Simulation summary

a-InGaZnO4 cooled at a rate of 3 × 10¹² K/s, O atom (bonded to 2 Ga and 1 Zn; 2.63 Å from the defect) at interstitial H (charge -1; as H on metal; nearest metals Zn at 1.8 Å, In at 2.0 Å, Zn at 2.1 Å, Ga at 3.1 Å and Ga at 3.4 Å); LAK on r2SCAN geometries (remark: such values missed their lab check; a learned potential made the glass; usually not the lowest form at this charge; includes a lasting rearrangement of the glass); ¹⁷O C_Q 4.97 MHz
am-Ga2O3, O atom (bonded to 3 Ga; 3.33 Å from the defect) at interstitial H (charge -1; as a hydroxyl; nearest metals Ga at 2.6 Å, Ga at 2.6 Å, Ga at 2.8 Å, Ga at 2.8 Å and Ga at 2.9 Å); DFT-r2SCAN (remark: such values missed their lab check; a learned potential made the glass; metals trap two of the electrons, and in HSE06 such forms are almost never as stable as charge +1); ¹⁷O C_Q 5.20 MHz; η (EFG) 0.17
amorphous indium gallium zinc oxide with an atomic ratio of In:Ga:Zn = 4:2:3, O atom (bonded to 1 In, 1 Ga and 2 Zn at 1.97 to 2.23 Å), no defects, quench #5; LAK on r2SCAN geometries (remark: such values missed their lab check; a learned potential made the glass; the sign means little, as η is near 1); ¹⁷O C_Q 1.25 MHz